Within r2SCAN meta-GGA, CaNiCu₂ [R3̄m] is found to have a R(450 nm) of 54 %, a R(550 nm) of 55 %, a R(633 nm) of 55 % and a R(650 nm) of 55 %.
Within r2SCAN meta-GGA, La₂Zn₅In [Cmcm] is found to have a R(450 nm) of 58 %, a R(550 nm) of 57 %, a R(633 nm) of 56 % and a R(650 nm) of 56 %.